Computed values

formula	symmetry	theory	Fermi-level density of states [per eV per atom]
Mn7Cu2Bi8	P-3m1	r2SCAN+rVV10	0.30
Ti9O	C2/m	GGA-PBE	1.03
HfScAsTe	R3m	r2SCAN meta-GGA	0.07
Pt2GdSi2	P4/nmm	r2SCAN meta-GGA	0.43
V2Ag2F15	P-1	r2SCAN+U	0.074
TaNF	P21/c	r2SCAN meta-GGA	0.341
calcium ferrate(IV) (CaFeO3)	Pnma	r2SCAN+U	0.059
PtTi	Pnma	r2SCAN meta-GGA	0.561
CoLa6Si3	C2/m	r2SCAN meta-GGA	0.61
Ni3O4	C2/m	r2SCAN+U	0.095
VCrRbF6	Imma	r2SCAN meta-GGA	0.308
U2BC2	I4/mmm	r2SCAN meta-GGA	0.67